Calculated properties

compound  space group  case  lab value  method  remark  result
ScAgO3  Pm-3m  on the lattice of LaAgO3  -  LAK  doubtful  density of electronic states g(E) within roughly 0.2 eV on either side of the Fermi level 0.288 states/eV per atom
Y3Sc4N7  R-3m, #166  43% unlike-species pairs, R-3m ordering  -  MACE-MPA-0+D3(BJ) (machine-learned potential)  -  bulk modulus K 194 GPa
niobia  Cmmm, #65  uniaxial strain ∥ [100]: +1.6%, transverse dimensions constant  unstrained Nb2O5 (orthorhombic, Pbam): band gap = 3.5 eV  PBE  -  theoretical band gap 1.35 eV
Sr2MgOsO6  Fm-3m, #225  -  -  r2SCAN  -  magnetic moment per atom 0.20 μ_B/atom
RhAgCuIn  Pmmm, #47  -  -  vdW-DF-cx  -  softest optical mode frequency at q = 0 (negative if unstable) 112.5 cm-1
Cu12Sn2SiGe  Fmm2, #42  -  -  PW91  -  theoretical band gap 0.00 eV
Zr10AlSi6Sn  P-31m, #162  -  -  vdW-DF-cx  -  density of electronic states g(E) within roughly 0.4 eV on either side of the Fermi level 0.608 states/eV per atom
Mg2HfTiO6  I4mm, #107  -  -  RPBE  doubtful: it includes the strain energy of another functional's geometry  enthalpy of formation -2.70 eV per atom